Computed values

HSE06 + SOC run on AgGe2As3 (Cc), holes finished: Seebeck coefficient at 900 K (doping 1e+18 per cm³) = -3 μV/K, Seebeck coefficient at 900 K (doping 1e+19 per cm³) = 8 μV/K, Seebeck coefficient at 900 K (doping 1e+20 per cm³) = 77 μV/K, Seebeck coefficient at 900 K (doping 1e+21 per cm³) = 54 μV/K
r2SCAN run on Ga2O12Se3 (R-3, no. 148) finished: mean linear thermal expansion (1000 K) = 9.6 ppm/K, mean linear thermal expansion (1300 K) = 9.8 ppm/K
r2SCAN+U run on CaCoO6Te (C2, no. 5) finished: rms displacement along one axis at 0 K (Ca) = 0.048 Å, rms displacement along one axis at 0 K (Co) = 0.034 Å, rms displacement along one axis at 0 K (Te) = 0.029 Å, rms displacement along one axis at 0 K (O) = 0.054 Å
r2SCAN run on RhRuF6 (R-3) finished: theoretical least direct gap = 0.83 eV